Simulation summary

* NbMoSSe3 in Pmm2, neutral Mo-on-Nb antisite (next to 6 Se), 24-atom cell, from the pure elements: HSE06+D3(BJ) (remark: doubtful: it includes the strain energy of another functional's geometry) defect formation enthalpy ΔH_f 0.76 eV
* monoclinic Y2Sc2BBr5 in No. 12, neutral Sc on the Y site, vs. pure elements, 30 atoms/cell: r2SCAN defect formation enthalpy ΔH_f 0.24 eV